Computed values

## orthorhombic scandium iron boride ScFeB2 [Pnma, no. 62]
DFT-r2SCAN results
bulk modulus: 182 GPa

## B2AsP [Pna21]
r2SCAN+rVV10 results
density: 4.21 g/cm³
energy above competing phases: 20 meV/atom
cohesive energy: 5.09 eV/atom

## orthorhombic manganese tantalum sulfide Mn3Ta8S16 [Pmna, no. 53]
r2SCAN+rVV10 results
remark: the magnetic order is undecided
magnetic moment: 0.5 μB per atom

## CaSnF6 [P21/c]
DFT-r2SCAN results
density-of-states mass of the electrons: 0.78 mₑ
density-of-states mass of the holes: 34.79 mₑ
electrons' least distance to the next band, among the states near their edge: 0.68 eV
electron mass in the lightest direction: 0.79 mₑ
electron mass in the heaviest direction: 0.81 mₑ
distance from the electrons' edge to the other spin's: 0.00 eV

## tetragonal rubidium silver chloride Rb4Ag3Cl10 [I4/mmm, no. 139]
r2SCAN+rVV10 results
shear modulus: 12 GPa
Young's modulus: 32 GPa

## Hf2GeSeS4 [R-3m]
DFT-r2SCAN results
density: 5.59 g/cm³
energy above competing phases: 4 meV/atom
cohesive energy: 5.29 eV/atom
states at Fermi level: 0.10 per eV per atom

## rhombohedral intermetallic MnCo2Al4 [R-3m, no. 166]
DFT-r2SCAN results
density: 5.03 g/cm³
energy above competing phases: 21 meV/atom
cohesive energy: 4.28 eV/atom
states at Fermi level: 0.33 per eV per atom

## hexagonal cadmium hydroxyfluoride (Cd(OH)F) [P63mc, no. 186]
r2SCAN+rVV10 results
density: 5.37 g/cm³
energy above competing phases: 53 meV/atom
cohesive energy: 3.52 eV/atom

## cubic mercury iridium oxide Hg2Ir2O7 [Fd-3m, no. 227]
DFT-r2SCAN results
formation energy: -0.7 eV per atom

## tetragonal Ti8Pt8Ge4Si3Sb [I-4m2, no. 119]
a learned potential, on a structure that the potential relaxed and DFT didn't results
volume by a learned potential, on a structure that it relaxed and DFT didn't: 17.35 Å³ per atom
formation energy by a learned potential, on a structure that it relaxed and DFT didn't: -0.856 eV per atom
energy above rivals by a learned potential, on a structure that it relaxed and DFT didn't: 44 meV per atom

## CaTiAl4 [P4/nmm], (001) surface
DFT-r2SCAN results
surface energy: 0.5 J/m²

## Cs4Sc14S21 [C2/m]
r2SCAN+rVV10 results
volume: 24 Å³ per atom

## orthorhombic cadmium aluminum oxide Cd2Al2O5 [Ima2, no. 46]
DFT-r2SCAN results
magnetic moment: 0.0 μB per atom

## cubic intermetallic VFeOsAl(331) surface [F-43m, no. 216], no spin
DFT-r2SCAN results
surface energy: 3.4 J/m²

## rhombohedral intermetallic Mg2NiZn3(10-11) surface [R-3m, no. 166]
the study of adsorption in HSE06+D4 (starting from r2SCAN's structures) results
adsorption energy of H by HSE06+D4: -0.38 eV

## trigonal thorium osmium phosphide ThOs2P2 [P3221, no. 154]
DFT-HSE06 results
theoretical least direct gap: 0.72 eV
theoretical band gap with spin-orbit coupling: 0.62 eV